First-principles data

mixed OH/H$_{2}$O-terminated AlN(0001), 3:1 OH:H$_{2}$O over the top Al atoms, recoil ejection of N from the surface, N knocked outward at 0° to the surface normal, starting 2.87 Å below the highest atom, 4 N-Al bonds to the substrate, 1.00 nm² supercell at 0 K; r2SCAN+rVV10 on r2SCAN geometries (remark: not checked against measurements); frozen-atom removal energy (to take neutral N far away with every atom frozen): 11.52 eV
initially bare Al(110), then modified (added O: 1.1 per nm²), recoil ejection of Al from the surface, kick along the outward normal to the Al atom, which has 6 Al-Al and 1 Al-O bonds to the surface and lies 0.43 Å below the highest atom, 0.90 nm² cell at 0 K; RPBE on r2SCAN geometries (remark: the same calculation in r2SCAN missed its lab check on differences between elements' cohesive energies); frozen-atom removal energy (to take neutral Al far away with every atom frozen): 3.90 eV
H-terminated Si$_{0.5}$Ge$_{0.5}$(100)-(2×1) (one H per dimer atom) after addition of 3.3 HCl per nm², recoil ejection of Cl from the surface, primary knock-on atom Cl in the topmost position, 1 Cl–Si bond to the slab, directed along the normal toward vacuum, 1.22 nm² cell, 0 K; PBEsol on r2SCAN geometries (remark: not checked against measurements); frozen-atom removal energy (to take neutral Cl far away with every atom frozen): 4.69 eV
monolayer of MoS2, then modified (S replaced by O: 0.7 per nm²), recoil ejection of MoO from the surface, kick along the outward normal to the group MoO as a whole with ligands that it shared with its neighbours, which has 5 Mo-S and 2 O-Mo bonds to the surface and whose Mo lies 1.63 Å below the highest atom, 1.40 nm² cell at 0 K; r2SCAN meta-GGA (remark: not checked against measurements); frozen-atom removal energy (to take neutral MoO far away with every atom frozen): 15.27 eV
bare Ge(100), with buckled dimers (p(2×2)), recoil ejection of Ge from the surface, kick 50° from the outward normal at a random open azimuth to the Ge atom, which has 3 Ge-Ge bonds to the surface and is outermost, 1.28 nm² cell at 0 K; r2SCAN+rVV10 on r2SCAN geometries (remark: the same calculation in r2SCAN missed its lab check on differences between elements' cohesive energies); frozen-atom removal energy (to take neutral Ge far away with every atom frozen): 5.29 eV
initially bare TiN(100), then modified (added F: 2.8 per nm²), recoil ejection of TiF from the surface, kick along the outward normal to the group TiF as a whole, which has 5 Ti-N bonds to the surface and whose Ti lies 1.82 Å below the highest atom, 0.71 nm² cell at 0 K; PBEsol on r2SCAN geometries (remark: not checked against measurements); frozen-atom removal energy (to take neutral TiF far away with every atom frozen): 9.22 eV
rearranged form of fluorinated monoclinic HfO2(-111), with F, then modified (O replaced by 2 F: 0.8 per nm²), recoil ejection of HfF3 from the surface, kick along the outward normal to the group HfF3 as a whole, which has 3 Hf-F bonds to the surface and whose Hf lies 1.07 Å below the highest atom, 1.31 nm² cell at 0 K; RPBE on r2SCAN geometries (remark: not checked against measurements); frozen-atom removal energy (to take neutral HfF3 far away with every atom frozen): 7.72 eV
surface obtained by adding 1.2 F atoms per nm² to bare Mo(110), recoil ejection of F from the surface, outermost surface F, 3-fold coordinated to Mo, kicked straight out along the normal, lateral cell area 0.84 nm², 0 K; RPBE on r2SCAN geometries (remark: the same calculation in r2SCAN missed its lab check on differences between elements' cohesive energies); frozen-atom removal energy (to take neutral F far away with every atom frozen): 4.75 eV
α-quartz SiO$_{2}$(0001) + 7.0 HCl nm⁻² (added to the bare, siloxane-closed surface), recoil ejection of H from the surface, kick along the outward normal to the H atom and not to its ligands, which has 1 H-Cl bond to the surface or its ligands and lies 0.05 Å below the highest atom, 1.44 nm² cell at 0 K; RPBE on r2SCAN geometries (remark: not checked against measurements); frozen-atom removal energy (to take neutral H far away with every atom frozen): 4.40 eV
(111) face of silicon with every top atom singly terminated by hydrogen and a subsequent HCl loading of 1.7 nm⁻², recoil ejection of H from the surface, primary knock-on atom H in the topmost position, 1 H–Si bond to the slab, directed along the normal toward vacuum, 1.15 nm² cell, 0 K; HSE06 on r2SCAN geometries (remark: the same calculation in r2SCAN missed its lab check on differences between elements' cohesive energies); frozen-atom removal energy (to take neutral H far away with every atom frozen): 3.63 eV
OH-bearing amorphous Al$_{2}$O$_{3}$ in reconstructed form, with HCl added at 0.9 per nm², recoil ejection of Cl from the surface, Cl atom 0.34 Å below the topmost atom, with 1 Cl-Al bond to the surface, recoil along the outward surface normal, 1.11 nm² cell, 0 K; RPBE on r2SCAN geometries (remark: not checked against measurements; a learned potential made the glass); frozen-atom removal energy (to take neutral Cl far away with every atom frozen): 5.12 eV
surface obtained by adding 11.2 Br atoms per nm² to bare Cu(110), recoil ejection of Br from the surface, Br knocked outward at 0° to the surface normal, starting 2.79 Å below the highest atom, 4 Br-Cu bonds to the substrate, 0.72 nm² supercell at 0 K; RPBE on r2SCAN geometries (remark: the same calculation in r2SCAN missed its lab check on differences between elements' cohesive energies); frozen-atom removal energy (to take neutral Br far away with every atom frozen): 2.42 eV
β-phase Si$_{3}$N$_{4}$(0001) functionalized with 6.0 NH$_{2}$ nm⁻² and 6.0 NH nm⁻², recoil ejection of N from the surface, N knocked outward at 0° to the surface normal, starting 2.10 Å below the highest atom, 3 N-Si bonds to the substrate, 1.50 nm² supercell at 0 K; PBEsol on r2SCAN geometries (remark: not checked against measurements); frozen-atom removal energy (to take neutral N far away with every atom frozen): 11.77 eV
initially bare amorphous InGaZnO4, then modified (added HCl: 0.9 per nm²), recoil ejection of Cl from the surface, kick along the outward normal to the Cl atom, which has 2 Cl-Zn bonds to the surface and is outermost, 1.16 nm² cell at 0 K; HSE06 on r2SCAN geometries (remark: not checked against measurements; not converged with the k-mesh; a learned potential made the glass); frozen-atom removal energy (to take neutral Cl far away with every atom frozen): 4.66 eV
wurtzite ZnO(10$\bar{1}$0), initially bare, with O replaced by 2 F at 6.0 per nm², recoil ejection of ZnF from the surface, outward-normal kick to the whole ZnF group incl. shared ligands, 1 Zn-O, 2 Zn-F and 1 F-Zn bonds to the surface, Zn 0.75 Å below the highest atom, 1.34 nm² cell, 0 K; r2SCAN+rVV10 on r2SCAN geometries (remark: not checked against measurements); frozen-atom removal energy (to take neutral ZnF far away with every atom frozen): 8.63 eV